{"formula": "ScRh2PtB", "sg": "#123", "case": "neutral Rh-on-Pt antisite (Rh_Pt), 30-atom host supercell", "xc": "HSE06", "density of states within about 0.4 eV of the Fermi level [states/eV per atom]": 0.251}
{"formula": "Pb4SSe2Te (001) surface", "sg": "#12", "case": "d_slab = 21.3 Å", "xc": "r2SCAN", "calculated smallest direct gap [eV]": 1.006}
{"formula": "Hf2S3 (010) surface", "sg": "#12", "case": "d_slab = 10.6 Å", "xc": "HSE03", "density of states within about 0.2 eV of the Fermi level [states/eV per atom]": 0.385}
{"formula": "Fr3RbCu3Ag", "sg": "#69", "xc": "PET-MAD-S 1.6 (machine-learned potential)", "shear modulus (Hill average) [GPa]": 4.98, "Young's modulus (Hill average) [GPa]": 13.27, "highest zone-centre vibration of the computed cell [cm⁻¹]": 76.02, "energy of mixing from Fr3RbAg4 and Fr3RbCu4 in the Pmmm structure [meV/atom]": -0.994, "Poisson's ratio (Hill average)": 0.332, "longitudinal speed of sound in a polycrystal [km/s]": 1.930}
{"formula": "ZrMoS4", "sg": "#164", "case": "S-site N (N_S) (site 4 of 4), on 1 of 32 sublattice sites", "xc": "LDA", "density of states within about 0.4 eV of the Fermi level [states/eV per atom]": 0.232}
{"formula": "ZrTiZnGa (100) surface", "sg": "#119", "case": "d_slab = 6.2 Å", "xc": "HISS+SOC", "work function [eV]": 3.84}
{"formula": "AuAg2Sn", "sg": "#123", "case": "neutral Ag-on-Au antisite (Ag_Au), 32-site supercell, all Δμ = 0 relative to the elemental phases", "xc": "r2SCAN+rVV10+SOC", "remark": "doubtful: it includes the strain energy of another functional's geometry", "formation energy [eV]": 0.18}
{"formula": "ScMg2Cu2", "sg": "#2", "xc": "PBEsol", "remark": "doubtful: the cells may differ in a second way, such as a distortion that only some of them made, so their differences needn't come from the stated change", "density of states within about 0.4 eV of the Fermi level [states/eV per atom]": 0.523}
{"formula": "GeRhTe3", "sg": "#148", "case": "freestanding sheet, 3-layer", "xc": "LDA", "electron affinity [eV]": 4.74}
{"formula": "Nb2PtAl3", "sg": "#194", "xc": "PBEsol", "remark": "without LO-TO splitting", "highest zone-center phonon [cm⁻¹]": 533}
{"formula": "Ni8Pd2Al5Ga", "sg": "I4/mmm", "xc": "PET-OMat-S (machine-learned potential)", "transverse speed of sound in a polycrystal [km/s]": 3.057, "elastic Debye temperature [K]": 441.5}
{"formula": "SrCo2PAs", "sg": "I4mm", "case": "Zn substituting for Co, 1 in 10", "xc": "r2SCAN", "density of states within about 0.4 eV of the Fermi level [states/eV per atom]": 0.540, "spin polarisation near the Fermi level [%]": 5.54, "net spin moment of the cell [μB]": 7.353, "largest spin moment on one atom [μB]": 1.090}
{"formula": "fluorite-type platinum dialuminide (311) surface", "sg": "#225", "case": "d_slab = 7.1 Å", "xc": "r2SCAN", "density of states within about 0.2 eV of the Fermi level [states/eV per atom]": 0.494}
{"formula": "Ir3Cu4Al3 (100) surface", "sg": "#10", "case": "d_slab = 22.5 Å", "xc": "HSE06", "remark": "doubtful: the cells may differ in a second way, such as a distortion that only some of them made, so their differences needn't come from the stated change", "work function [eV]": 4.53}
{"formula": "Ca5Ir2Bi", "sg": "#69", "case": "neutral vacant Ir site (Va_Ir), 32-atom host supercell", "xc": "LDA", "density of states within about 0.4 eV of the Fermi level [states/eV per atom]": 0.463}
{"formula": "Bi4As2S3", "sg": "#164", "case": "As-site Te (Te_As), on 1 of 8 sublattice sites", "xc": "r2SCAN+D3(BJ)", "lattice constant a [Å]": 4.152, "lattice constant c [Å]": 16.10, "mean distance from the doped site to its 6 nearest neighbours [Å]": 3.122, "change in volume per atom [%]": 1.634}
{"formula": "diindium pentatelluride(II)", "case": "freestanding sheet, 2-layer", "xc": "HSE06+D3(BJ)", "ionization energy [eV]": 5.49}
{"formula": "zinc oxide (11-20) surface", "sg": "#160", "case": "d_slab = 4.8 Å", "xc": "HSE06", "surface energy [J/m²]": 1.05}
{"formula": "InMnVF6", "sg": "#149", "case": "neutral vanadium self-interstitial, 27-site supercell, all Δμ = 0 relative to the elemental phases", "xc": "PBEsol", "formation energy [eV]": 1.71}
{"formula": "Hf5ZrN5", "sg": "#12", "xc": "AM05", "density of states within about 0.4 eV of the Fermi level [states/eV per atom]": 0.356}
{"formula": "Sr2Pb (001) surface", "sg": "#62", "case": "d_slab = 10.1 Å", "xc": "HSE06", "calculated smallest direct gap [eV]": 0.241}
{"formula": "Y2CrAgC", "sg": "#123", "xc": "PBEsol+DMFT", "largest lasting moment of a d shell in the paramagnet [μB]": 2.568, "largest instantaneous moment of a d shell [μB]": 3.009}
{"formula": "CaAg2Zn2 (100) surface", "sg": "#139", "case": "d_slab = 6.3 Å", "xc": "r2SCAN+D3(BJ)", "work function [eV]": 3.75}
{"formula": "Tl2TiO3 (100) surface", "sg": "#62", "case": "d_slab = 18.9 Å", "xc": "r2SCAN", "mean distance to the nearest neighbour [Å]": 2.046, "distance between the film's outermost nuclei [Å]": 18.18, "shortest distance between two atoms [Å]": 1.792}
{"formula": "In4GaAlSb6", "sg": "#156", "xc": "PBEsol", "formation energy [eV per atom]": -0.07}
{"formula": "NbIr", "sg": "Pmma", "case": "Ti substituting for Nb (site 2 of 2), 1 in 12", "xc": "HSE06", "remark": "doubtful: the cells may differ in a second way, such as a distortion that only some of them made, so their differences needn't come from the stated change", "substitution energy [eV]": -1.36}
{"formula": "ZrSnS3Se", "sg": "#31", "case": "freestanding sheet, 1-layer-thick film", "xc": "HSE06+D3", "calculated band gap [eV]": 0.97}
{"formula": "CrAl", "sg": "#227", "xc": "MS0", "calculated widest gap near the Fermi level [eV]": 0.695, "calculated gap between filled and empty levels [eV]": 0.695}
{"formula": "Ag3ZnIn8", "sg": "Pm-3m", "case": "(111) surface, 7.5 Å film", "xc": "TASK", "remark": "doubtful", "density of states within about 0.2 eV of the Fermi level [states/eV per atom]": 0.339}
{"formula": "CeTiGe", "sg": "I4/mmm", "case": "(100) surface, 6.0 Å film", "xc": "PET-OMat-S (machine-learned potential)", "surface energy [J/m²]": 1.12}
{"formula": "Y2PTe", "sg": "#166", "case": "neutral vacant Te site (Va_Te), 28-atom host supercell", "xc": "r2SCAN", "density of states within about 0.4 eV of the Fermi level [states/eV per atom]": 0.387}
{"formula": "TaNb3Sn8", "sg": "#89", "xc": "r2SCAN+rVV10", "formation energy [eV per atom]": -0.10}